crystal & space group & theory & ΔE$_{mix}$ vs. Fm-3m ScN and Fm-3m GaN [meV per atom] \\
\hline
cubic Ga$_3$ScN$_4$ & Pm-3m, #221 & SevenNet-l3i5 (machine-learned potential) & 12.39 \\